Computed values

formula & symmetry & system & method & result & observed \\
\hline
Sr2MnInO5 & Ima2 & - & r2SCAN+U & density 5.66 g/cm³; energy above competing phases 31 meV/atom & - \\
TiNi$_{6}$Si & No. 225 & - & r²SCAN & density 8.17 g/cm³; cohesive energy 5.06 eV/atom; states at Fermi level 0.25 per eV per atom & - \\
YbZnSi & No. 194 & - & r²SCAN & density 7.59 g/cm³; energy above competing phases -54 meV/atom; cohesive energy 3.31 eV/atom; states at Fermi level 0.53 per eV per atom & - \\
BaPtPbF & P4/nmm & - & r²SCAN & density 9.64 g/cm³; cohesive energy 4.76 eV/atom; states at Fermi level 0.262 per eV per atom & - \\
Ba$_{3}$Cd$_{2}$O$_{3}$S$_{2}$ & No. 160 & - & r²SCAN & density 5.29 g/cm³; cohesive energy 4.32 eV/atom & - \\
Gd$_{2}$NiO$_{4}$ & No. 139 & - & GGA-PBE & density 8.04 g/cm³; energy above competing phases 80 meV/atom; cohesive energy 6.15 eV/atom; states at Fermi level 0.34 per eV per atom & - \\
Mg$_{6}$Ti$_{8}$Nb$_{4}$N$_{17}$ & No. 88 & - & r²SCAN & density 5.33 g/cm³; energy above competing phases 81 meV/atom; cohesive energy 5.93 eV/atom; states at Fermi level 0.28 per eV per atom & - \\
LaCrN$_{2}$ & No. 129 & - & GGA-PBE & density 6.71 g/cm³; energy above competing phases 58 meV/atom; cohesive energy 5.61 eV/atom; states at Fermi level 0.49 per eV per atom & - \\
Hf3NiPd2Al3 & P-62m & - & r²SCAN & density 9.82 g/cm³; energy above competing phases 4 meV/atom; cohesive energy 5.48 eV/atom; states at Fermi level 0.25 per eV per atom & - \\
L21 LaAg$_{2}$In & - & - & r²SCAN & density 8.35 g/cm³; energy above competing phases 15 meV/atom; cohesive energy 3.42 eV/atom; states at Fermi level 0.36 per eV per atom & - \\
BaMnRuSb2 & P4/nmm & - & r²SCAN & density 6.72 g/cm³; cohesive energy 3.96 eV/atom; states at Fermi level 0.28 per eV per atom & - \\
V$_{2}$ReNi & No. 225 & no spin & r²SCAN & density 11.14 g/cm³; cohesive energy 5.56 eV/atom; states at Fermi level 1.13 per eV per atom & - \\
MgCoSi & No. 91 & no spin & r²SCAN & density 4.66 g/cm³; cohesive energy 3.92 eV/atom; states at Fermi level 0.691 per eV per atom & - \\
Zr(TeO$_{3}$)$_{2}$ & No. 14 & - & GGA-PBE & density 4.21 g/cm³; energy above competing phases 12 meV/atom; cohesive energy 5.11 eV/atom & - \\
EuOBr & P4/nmm & - & r2SCAN+rVV10 & density 6.71 g/cm³; energy above competing phases -113 meV/atom; cohesive energy 4.99 eV/atom; states at Fermi level 0.25 per eV per atom & density = 6.67 g/cm³ \\
VW2Os & P42/mmc & - & r²SCAN & density 16.89 g/cm³; energy above competing phases 54 meV/atom; cohesive energy 7.29 eV/atom; states at Fermi level 0.87 per eV per atom & - \\
Nb2Be15Ga2 & R-3m & - & r²SCAN & density 4.17 g/cm³; energy above competing phases 75 meV/atom; cohesive energy 4.10 eV/atom; states at Fermi level 0.24 per eV per atom & - \\
CuCoMnSe$_{4}$ & No. 74 & - & r²SCAN & density 6.21 g/cm³; energy above competing phases 17 meV/atom; cohesive energy 3.63 eV/atom; states at Fermi level 0.30 per eV per atom & - \\
BaCu$_{2}$ThTe$_{4}$ & No. 12 & - & GGA-PBEsol & density 6.90 g/cm³ & - \\
Ag$_{2}$SrSiS$_{4}$ & No. 23 & - & r2SCAN+rVV10 & density 4.42 g/cm³; energy above competing phases -15 meV/atom; cohesive energy 4.20 eV/atom & Ag2SrSiS4 (tetragonal, I-42m): density = 4.379 g/cm³ (X-ray density) \\
Zr$_{3}$O$_{4}$S$_{2}$ & No. 139 & - & r²SCAN & density 5.77 g/cm³; energy above competing phases 38 meV/atom; cohesive energy 6.89 eV/atom & - \\
KSb$_{2}$O$_{3}$Br & No. 160 & - & r2SCAN+rVV10 & density 4.21 g/cm³; energy above competing phases 51 meV/atom; cohesive energy 3.91 eV/atom & - \\
BaLu$_{2}$NiO$_{5}$ & No. 71 & - & r2SCAN+U & density 8.76 g/cm³; energy above competing phases 17 meV/atom & - \\
MgRu$_{2}$Sb & No. 225 & - & r²SCAN & density 9.47 g/cm³; energy above competing phases 39 meV/atom; cohesive energy 4.45 eV/atom; states at Fermi level 0.35 per eV per atom & - \\
NaMgBi & No. 129 & - & GGA-PBE & density 4.80 g/cm³; energy above competing phases -117 meV/atom; cohesive energy 2.12 eV/atom & - \\
ScTiNi2Sn & P4/mbm & - & r²SCAN & density 6.88 g/cm³; cohesive energy 4.82 eV/atom; states at Fermi level 0.548 per eV per atom & - \\
Ba2YHO3 & P4/nmm & - & r²SCAN & density 5.17 g/cm³; energy above competing phases -11 meV/atom; cohesive energy 5.45 eV/atom & - \\
orthorhombic-I ZrO2 & Pbca & - & r²SCAN & density 6.04 g/cm³; energy above competing phases 13 meV/atom; cohesive energy 7.52 eV/atom & ZrO2 (phase not stated): density = 6.1 g/cm³ (structural zirconia ceramic), cohesive energy = 7.573 eV per atom (heats of formation) \\
BaRh5SnGe2 & Cmcm & - & r²SCAN & density 8.97 g/cm³; cohesive energy 5.01 eV/atom; states at Fermi level 0.86 per eV per atom & - \\
Sr$_{2}$NiPoO$_{6}$ & No. 87 & - & r2SCAN+U & density 6.79 g/cm³; energy above competing phases -7 meV/atom & - \\
Ti$_{3}$Fe$_{3}$C & No. 129 & - & r²SCAN & density 6.13 g/cm³; energy above competing phases 109 meV/atom; cohesive energy 5.45 eV/atom; states at Fermi level 0.51 per eV per atom & - \\
Li$_{5}$Ba & No. 191 & - & r²SCAN & density 1.59 g/cm³; cohesive energy 1.64 eV/atom & - \\